Task: estimate the HSE06 result for Pr2SiO4(CN2) (P-1, no. 2) (remark: 4f levels left out).
Answer: theoretical band gap 5.13 eV

Q: What does r2SCAN+rVV10 give for NdScSi (I4/mmm, no. 139)?
A: The volume is 24.2 Å³/atom.